Computed values

[r2SCAN, with a core hole] FeAsTe [P21/c], element: Te: mean Te 3d5/2 BE (with core hole) = 572.68 eV, span of 3d5/2 XPS binding energies over all tellurium sites = 0.00 eV